tetragonal intermetallic CoPtNi3Al3 [P4mm, #99] was studied in BEEF-vdW, where its N(E) within ~0.2 eV of EF equals 0.568 states/eV per atom.
Within DFT-PBEsol, a (100) slab of tetragonal Sc5GeTe4 [I4/m, #87] (4.6 Å thick layer) is found to have a N(E) within ~0.2 eV of EF of 0.815 states/eV per atom.
Zr2RuZn [P4/mmm] was studied in r2SCAN+D3(BJ)-ATM, where its N(E) within ~0.2 eV of EF equals 0.396 states/eV per atom.
A (111) slab of L12 TaRh3 (17.8 Å thick layer) was studied in WC, where its N(E) within ~0.2 eV of EF equals 0.744 states/eV per atom.
A (001) slab of orthorhombic intermetallic SrIrIn2Ga2 [Pmma, #51] (21.8 Å thick layer) was studied in BEEF-vdW, where its N(E) within ~0.2 eV of EF equals 0.398 states/eV per atom.
A (10-10) slab of hexagonal intermetallic MoPt5 [P-62m, #189] (8.3 Å thick layer) was studied in r2SCAN+SOC, where its N(E) within ~0.2 eV of EF equals 1.061 states/eV per atom.
Within optPBE-vdW, a (010) slab of orthorhombic GeSi3C3Sn [Amm2, #38] (13.8 Å thick layer) (remark: doubtful) is found to have a N(E) within ~0.2 eV of EF of 0.277 states/eV per atom.
A (10-10) slab of hexagonal intermetallic Ca3PtGa3Sn2 [P-62m, #189] (18.7 Å thick layer) was studied in r2SCAN+SOC, where its N(E) within ~0.2 eV of EF equals 0.439 states/eV per atom.
A (10-10) slab of hexagonal hafnium arsenide Hf2As [P-62m, #189] (18.7 Å thick layer) was studied in TASK, where its N(E) within ~0.2 eV of EF equals 0.464 states/eV per atom.
Within DFT-PBEsol, tetragonal intermetallic Ti2Co2Cu [P4/mbm, #127] is found to have a N(E) within ~0.2 eV of EF of 0.841 states/eV per atom.
The (110) surface of Mg4RhNi [P4/mmm] (11.0 Å film) was studied in DFT-HSE06, where its N(E) within ~0.2 eV of EF equals 0.341 states/eV per atom.
tetragonal Sn4PSe3 [I4/mmm, #139] was studied in EV93, where its N(E) within ~0.2 eV of EF equals 0.378 states/eV per atom.
Within r2SCAN+SOC, tetragonal intermetallic Zr2Ag3 [I4/mmm, #139] is found to have a N(E) within ~0.2 eV of EF of 0.439 states/eV per atom.
A (010) slab of monoclinic Ca2N2I [C2/c, #15] (4.1 Å thick layer) was studied in DFT-r2SCAN, where its N(E) within ~0.2 eV of EF equals 0.401 states/eV per atom.
Within SCAN+rVV10, tetragonal intermetallic TiBi [P4/nmm, #129] is found to have a N(E) within ~0.2 eV of EF of 0.752 states/eV per atom and a mean Fermi velocity ⟨vF⟩ of 4.270 10⁵ m/s.
A (10-10) slab of rhombohedral calcium tantalum nitride CaTaN2 [R-3m, #166] (9.1 Å thick layer) was studied in DFT (LDA), where its N(E) within ~0.2 eV of EF equals 0.442 states/eV per atom.
A (001) film of Ni4Au2Si7 (about 8 Å thick, with Pt for the outermost Ni) was studied in DFT-PBEsol, where its N(E) within ~0.2 eV of EF equals 0.385 states/eV per atom.
Within DFT-PBEsol, tetragonal intermetallic Hf2AgCu [P4mm, #99] is found to have a N(E) within ~0.2 eV of EF of 0.527 states/eV per atom, a mean Fermi velocity ⟨vF⟩ of 4.823 10⁵ m/s, a G_Hill of 59.09 GPa, an E_Hill of 154.7 GPa, an elastic modulus C11 of 186.9 GPa and an elastic modulus C12 of 102.6 GPa.
Within DFT (LDA), a sheet of OsO2Cl2 [I4/mmm] (2 layers) (remark: doubtful) is found to have a N(E) within ~0.2 eV of EF of 1.011 states/eV per atom and a maximum site-projected spin moment of 0.000 Bohr magnetons.
Within HSE12s, a (010) slab of orthorhombic intermetallic SrPdNiGa5 [Imm2, #44] (7.1 Å thick layer) is found to have a N(E) within ~0.2 eV of EF of 0.453 states/eV per atom.
Within DFT-HSE06, a (11-20) slab of rhombohedral scandium indium sulfide Sc2InS [R3m, #160] (3.5 Å thick layer) is found to have a N(E) within ~0.2 eV of EF of 0.753 states/eV per atom.
Within r2SCAN+rVV10+SOC, the (100) surface of HfCu4Zn4 [I4/mmm] (16.8 Å film) is found to have a N(E) within ~0.2 eV of EF of 0.341 states/eV per atom.
Within HSEsol, a free-standing 2D crystal of monoclinic MoVS3Se [Cm, #8] (2-layer stack) is found to have a N(E) within ~0.2 eV of EF of 0.332 states/eV per atom.
Within DFT-PBEsol, a (11-20) slab of trigonal intermetallic AuSnBi [P3m1, #156] (6.3 Å thick layer) is found to have a N(E) within ~0.2 eV of EF of 0.527 states/eV per atom.